{"formula": "oxidation of the Ge–Si bond in the SiGe cluster model Ge(SiH3)(OH)2-SiH3 by H2O2 in aqueous solution", "case": "no further explicit waters, etchant at 1 mol/L, one-step oxidation", "xc": "LC-ωPBE-D3(BJ)/SMD//B3LYP-D4", "remark": "this method missed its lab check; B3LYP-D4 and ωB97M-V disagree, so the saddle may be misplaced; a lower path may exist; ωB97M-V's barriers for Ge and SiGe are far above those from measured etch rates", "maximum Gibbs energy rise from the reactants or any minimum to a later transition state at 25 °C [kJ/mol]": 188.1, "log10 k (Eyring, per bond, k in s⁻¹, 25 °C, 1 M etchant)": -20.2}
{"formula": "bare RuAl(110)", "case": "surface Al atom (bonded to 6 Ru and 3 Al, and to 2 O and Ru of the adsorbate; 0.1 Å below the adsorbate-free surface's top heavy atom; one of 2 alike) beside intact adsorbed RuO4, coverage 1.00 per nm²", "xc": "r2SCAN on r2SCAN+rVV10 geometries", "remark": "partly dissociated, with a bond stretched by over 18%; at best metastable, as a reacted form is lower", "Q_Bader of Al (ground state) [e]": 2.14, "final-state partial charge on Al from Bader analysis, including the charge of the core hole [e]": 1.26}
{"formula": "vacuum-separated HfO2 (001) slab containing 6 cation planes and constructed from the non-centrosymmetric orthorhombic structure (space group Pca2_1)", "case": "P ∥ c, 1 H2O(ads) per face and 1 H⁺ transferred (+ face → − face) per 26 Å² cell", "xc": "r2SCAN+rVV10", "remark": "not checked against measurements", "γ_surf (mean of both faces, relative to the crystal and free H2O at 0 K) [J m⁻²]": 0.91, "ΔE vs. bulk m-phase (P21/c) and free H2O at 0 K [meV per cation]": 293.5, "bulk energy difference ΔE, parent phase minus monoclinic (P21/c) phase [meV per cation]": 44.8}
{"formula": "gaseous AlCl2(AsH3)", "case": "name: (arsine)dichloroaluminium", "xc": "ωB97X-D3(BJ)", "distance between the central Al atom and a coordinating Cl atom [Å]": 2.137, "Al–As separation [Å]": 2.588, "minimum As-Al-Cl angle [°]": 94, "maximum As-Al-Cl angle [°]": 95, "∠Cl–Al–Cl [°]": 115}